Computed values

| compound | symmetry | method | volume [Å³/atom] |
|---|---|---|---|
| HfSnO4 | R-3m | PBEsol | 10.8 |